Simulation summary

* trigonal C2 N3 Ta4 V1 (P3m1): HSE06 formation enthalpy -0.86 eV/atom
* trigonal S1 Se1 Ti1 (P3m1): HSE06+D3(BJ) (remark: doubtful: it includes the strain energy of another functional's geometry) formation enthalpy -1.41 eV/atom
* LaLuNb2S8 (I-4): PET-OMAD-S (machine-learned potential) formation enthalpy -1.17 eV/atom
* tetragonal Ba1 Cu1 La1 O4 (I4mm): PBEsol formation enthalpy -2.26 eV/atom
* tetragonal Al3 Pt4 W1 (P4/mmm): PET-OMat-S (machine-learned potential) formation enthalpy -0.73 eV/atom
* cubic zirconium carbide: PBEsol formation enthalpy -0.94 eV/atom; vs measured: formation enthalpy -181.7 kJ/mol, or -0.9416 eV/atom (B1, 298 K)
* tetragonal Cd2 Ge2 Sr1 (I4/mmm): PBEsol formation enthalpy -0.34 eV/atom
* NbNiRhAl3 (I4/mmm): r2SCAN+rVV10 formation enthalpy -0.70 eV/atom